First-principles data

| Compound | Symmetry | Functional | Formation energy [eV per atom] |
|---|---|---|---|
| Ta3Ir2Pd7 | C2/m | r2SCAN | -0.47 |
| CsCaPO4 | I-4 | r²SCAN+rVV10 | -2.82 |
| Ti4(CN2)N4 | Immm | r2SCAN | -1.34 |
| YNiSb | F-43m | r²SCAN+rVV10 | -1.00 |